TASK run on C replacing O near the interface of an amorphous SiO₂ layer on amorphous InGaZnO₄, within non-crystalline InGaZnO₄, 2.5 Å from interface no. 2 (remark: one site in one model; includes a wider rearrangement of the stack; an unsure charge correction; the same calculation in HSE06 missed its lab check) finished: +6/+4 trap level above the valence band edge of amorphous InGaZnO₄ = 1.35 eV
HSE run on N_O with added H near the a-Al₂O₃/a-InGaZnO₄ interface, within non-crystalline InGaZnO₄, 6.5 Å from interface no. 1 (remark: one site in one model; the glass itself may hold the carrier; the passivant doesn't stay bonded at the defect; includes a wider rearrangement of the stack; an unsure charge correction; its depth differs with its charge; this method missed its lab check) finished: +6/+3 trap level above the valence band edge of amorphous InGaZnO₄ = 2.05 eV